Computed values

gaseous Y(MeCp)2⁺ (singlet, cation of: bis(methylcyclopentadienyl)yttrium) was studied in ωB97X-D3(BJ), where its Hirshfeld charge on the Y atom equals 0.85 e, its least positive Hirshfeld charge on one methylcyclopentadienyl ligand equals 0.07 e and its most positive Hirshfeld charge on one methylcyclopentadienyl ligand equals 0.08 e.

Within r2SCAN meta-GGA, sigma-5 (210)[001] symmetric tilt grain boundary in fcc Ir with Cu impurity (one solute atom per 0.83 nm²) (remark: only its sign was checked against measurements; the fracture surfaces are metastable) is found to have a Rice-Wang change in the work of separation per solute atom (negative if embrittling) (solute at its most stable site on either fracture surface) of -1.09 eV and a change in the work of separation per area (solute at its most stable site on either fracture surface) of -0.21 J/m².

Interstitial H next to interstitial H in C [Fd-3m] (charge 0, C3v symmetry) was studied in HSE06 at r²SCAN's lattice, where its bond length H-C (the 2nd shortest at the defect) equals 1.019 Å and its bond length H-C (the shortest at the defect) equals 1.013 Å.

Within transition-state theory on ωB97M-V//r²SCAN+rVV10, the reaction [C2H3O2]* + AlMe2(OiPr) → Me* + [C2H3O2]AlMe(OiPr) (AlMe2(OiPr) = isopropoxodimethylaluminium) at a full inhibitor layer of acetic acid (bound by AcOH + OH* → C2H3O2* + H2O; 3.4 per nm²), less one molecule per cell, on amorphous SiO2 with 4.1 OH/nm² (1.45 nm² cell, gas at 10 Pa) (remark: not checked against measurements; a higher saddle may lie on the way; an unconfirmed saddle; one patch of a glass that a learned potential made; the slab has a lower form; with estimated vibrations) is found to have a log10 of the net rate per site in s⁻¹, ignoring competing reactions (150 °C) of -4.9, a log10 of the net rate per site in s⁻¹, ignoring competing reactions (250 °C) of -4.0 and a log10 of the net rate per site in s⁻¹, ignoring competing reactions (350 °C) of -3.8.

the gas-phase dissociative ionization e⁻ + HOCO → C(OH) + O⁺ + 2 e⁻ (parent molecule: hydroxyformyl radical) was studied in ωB97M-V//ωB97X-D3(BJ) (remark: not checked against measurements), where its thermochemical threshold energy at 0 K equals 20.34 eV.

the sublimation Ga2(tBu)2(NEtMe)2Cl2(s) → Ga2(tBu)2(NEtMe)2Cl2(g) (molecular crystal, space group P-421c, 4 formula units per primitive cell, hypothetical packing copied from the Al analogue) was studied in PBE0-D4//rev-vdW-DF2 (remark: the same calculation in rev-vdW-DF2 missed its lab check on differences between like compounds), where its static sublimation energy (no vibrations) equals 110.4 kJ/mol, its sublimation enthalpy at 298 K (estimated as the static energy minus 2RT) equals 105.4 kJ/mol and its D4 dispersion part of the static sublimation energy equals 109.3 kJ/mol.

Within HSE06 on r²SCAN geometries, an O atom (bonded to 3 In and 1 Zn; 3.29 Å from the defect) at an O vacancy (charge 0; the missing O was bonded to 3 In and 1 Zn; nearest metals Zn at 1.8 Å, In at 2.1 Å, In at 2.6 Å, In at 2.7 Å and Ga at 3.1 Å) in amorphous indium gallium zinc oxide with an atomic ratio of In:Ga:Zn = 4:2:3 (remark: such values missed their lab check; a learned potential made the glass) is found to have a quadrupole coupling C_Q of ¹⁷O of -2.61 MHz.

a Si dangling bond (backed by two Ge and one Si) with Al in place of the Si near the interface of HfO2/SiO2 on Si0.75Ge0.25(001) strained to Si (0.6 Å into the Si0.75Ge0.25 from interface 4, the lower (001) face of Si0.75Ge0.25 against SiO2) was studied in TASK (remark: one site in one model; shallow levels aren't counted; the defect moves or rebonds away from this site), where its stable charge with the Fermi level at the VBM of Si0.75Ge0.25 equals 0.00 e and its stable charge with the Fermi level at the CBM of Si0.75Ge0.25 equals -2 e.

Within PBE0-D3(BJ), the gas-phase reaction Rh(MeCp)(CO)2 + H2 → RhH(CO)2 + MeCpH is found to have a magnitude of the transition state's imaginary frequency of 1107 cm-1, a H-H distance in the transition state (breaking bond) of 1.081 Å, a Rh-C distance in the transition state (breaking bond) of 2.850 Å, a C-H distance in the transition state (forming bond) of 1.444 Å and a Rh-H distance in the transition state (forming bond) of 1.681 Å.

The reaction [C6H3N3]H* + RuO4 → [C6H3N3]ORuO2(OH)* at a full inhibitor layer of benzotriazole (bound by benzotriazole → C6H4N3* + ½ H2; 5.0 per nm²), less one molecule per cell, on TiN (100), bare (1.78 nm² cell, gas at 10 Pa) was studied in transition-state theory on optB88-vdW//r²SCAN+rVV10 (remark: not checked against measurements; the adsorbed precursor is ionized, so this holds only at about one per cell; with estimated vibrations), where its log10 of the rate constant of the reaction from the adsorbed state in s⁻¹ (250 °C) equals 2.4.

An O atom (bonded to 2 In and 2 Zn; 2.65 Å from the defect) at interstitial H (charge -1; as H on metal; nearest metals Zn at 1.7 Å, Zn at 1.7 Å, Ga at 2.5 Å, Zn at 3.0 Å and Ga at 3.2 Å) in amorphous indium gallium zinc oxide with an atomic ratio of In:Ga:Zn = 1:1:2 was studied in r2SCAN meta-GGA (remark: such values missed their lab check; a learned potential made the glass; usually not the lowest form at this charge; the sign means little, as η is near 1), where its quadrupole coupling C_Q of ¹⁷O equals 2.15 MHz and its field-gradient asymmetry η equals 0.91.

Within PBEsol on HSE06 geometries, Fe(Al) in α-Al2O3 [R-3c] (charge -1, spin 2, about C1 symmetry, nucleus: Al with 6 O at 1.86 to 1.99 Å, 3.44 Å from the atom with the most spin) (remark: the isotropic part lacks core polarization) is found to have an isotropic ²⁷Al hyperfine coupling a of 2.39 MHz and an axial ²⁷Al hyperfine coupling b (A∥ = a + 2b) of 0.59 MHz.